r2SCAN+rVV10 predicts that FrTbCdSe3 (space group Cmcm, orthorhombic) has an electron effective mass mn* (density of states) of 0.26 m0, an effective DOS Nc (T = 300 K) of 3.4e+18 cm^-3, a gap to the next-higher conduction band of 0.24 eV, a hole eff. mass of 0.82 m0, a valence band DOS mass of 1.3 m0 and a VB effective density of states at 300 K of 3.6e+19 cm^-3.
r2SCAN+rVV10 shifted to the HSE06 gap gives Mg2CdBr6 (space group P-31m, trigonal) a refractive index perpendicular to the c axis at 589 nm of 1.94 and a refractive index along the c axis at 589 nm of 1.91.
DFT-r2SCAN predicts that Dy6TeO12 (space group R-3, rhombohedral) (remark: 4f levels left out) has an energy above hull (E_hull) of 0.0 meV per atom, a crystal density of 8.37 g/cc and a formation energy per atom including spin-orbit coupling of -3.422 eV per atom.
DFT-r2SCAN gives CaBiVO5 (space group P21/c, monoclinic) an average electron effective mass of 7.60 m0.